A15 Mo3Sn in Pm-3n
functional: r2SCAN
√⟨v_F²⟩: 5.65 10⁵ m/s